1. Sc6Se2S(10-4) surface (space group P2_1/c, No. 14): r2SCAN meta-GGA work function φ 3.31 eV
2. YbAgS2 (space group I41/amd), (001) surface: r²SCAN+rVV10 work function φ 4.94 eV